With r2SCAN, we obtain for Au2 Ba8 Pt1 in C2/m a mean Bader charge (Ba) of 0.73 e, a mean Bader charge (Pt) of -2.06 e and a mean Bader charge (Au) of -1.89 e.
Calculations on Co1 Ni3 S2 Se2 in Cmm2 with r2SCAN yield a mean Bader charge (Ni) of 0.45 e, a mean Bader charge (Co) of 0.57 e, a mean Bader charge (Se) of -0.38 e and a mean Bader charge (S) of -0.59 e.
With r2SCAN, we obtain for Pt1 S5 Y6 in C2/m a mean Bader charge (Y) of 1.78 e, a mean Bader charge (Pt) of -2.48 e and a mean Bader charge (S) of -1.64 e.
With r2SCAN, we obtain for Ca4 Mg5 Y1 in P4/mmm a mean Bader charge (Ca) of 1.20 e, a mean Bader charge (Y) of 0.91 e and a mean Bader charge (Mg) of -1.14 e.